First-principles data

Within r2SCAN, a (10-11) slab of BaZn2Bi2 (P-3m1) (10.8 Å film) is found to have an ionization potential (IP) of 3.71 eV.

Neutral Ni on the Pt site (Ni_Pt) in RuPtNiAl3 (P4mm) (24-atom cell, from the pure elements) was studied in SevenNet-l3i5 (machine-learned potential), where its formation enthalpy equals 0.82 eV.

Within mBEEF, the (101) surface of NbRu3Ge2 (P4/mmm) (11.4 Å film) is found to have a vacuum work function of 4.57 eV.

The (11-20) surface of BeHfSi (P63/mmc) (7.4 Å film) was studied in HSE06, where its calculated electronic band gap equals 0.00 eV.

Within PBEsol, a Zn-for-Cu substitution (Zn_Cu) in Ag3CuCo2Sn2 (R-3m) (1 in 4) (remark: doubtful) is found to have a spin polarisation near the Fermi level of -6.53 %, a total spin magnetic moment of the cell of 0.759 μB and a largest single-site spin moment (m_max) of 0.130 μB.

A Si-for-C substitution (Si_C) in Ti2GaC MAX phase (25% Si) was studied in HSE06, where its electronic DOS in a window of about ±0.4 eV centered on the Fermi energy equals 0.363 states/eV per atom.

Within HISS+SOC, a free-standing 2D crystal of NbSiSe (P4/nmm) (2 layers) (remark: doubtful) is found to have a vacuum work function of 4.67 eV.

SrMgAu2Ge2 (P-3m1) was studied in r2SCAN+SOC, where its formation energy from the elements equals -0.57 eV atom⁻¹.

A (110) slab of Sc3PdO (Cmcm) (6.4 Å film) was studied in r2SCAN, where its ⟨dNN⟩ equals 2.272 Å, its slab thickness d between the centres of the outermost atoms equals 5.277 Å and its minimum interatomic distance equals 2.163 Å.

ZrCuAl (P31m) was studied in HSE03+SOC, where its electronic DOS in a window of about ±0.4 eV centered on the Fermi energy equals 0.367 states/eV per atom.

TiCrC (R3m) was studied in LDA (remark: doubtful: it includes the strain energy of another functional's geometry), where its formation energy from the elements equals -0.38 eV atom⁻¹.

Within PBEsol, an As-for-Te substitution (As_Te) in Y4GeBi2Te (P2/m) (1 in 4) is found to have an electronic DOS in a window of about ±0.4 eV centered on the Fermi energy of 0.256 states/eV per atom.